First-principles data

With r2SCAN+rVV10, we obtain for hexagonal TlIn9Sn2 (space group P6/mmm) a magnetic moment per atom of 0.0 Bohr magnetons per atom.
With r2SCAN+rVV10, we obtain for Cs2BeF4 (space group Pnma) a magnetic moment per atom of 0.0 Bohr magnetons per atom.